{"compound": "gaseous VBr", "method": "PBE0-D3(BJ)", "R(V-Br), central atom-ligand [Å]": 2.371, "q_IAO of the central V [e]": 0.59, "net atomic charge of the central vanadium atom by Bader partitioning [e]": 0.68}
{"compound": "gaseous VBr2", "system": "name: vanadium dibromide", "method": "ωB97X-D3(BJ)", "centre-to-ligand V–Br distance [Å]": 2.352, "angle between two V–Br bonds [deg]": 180}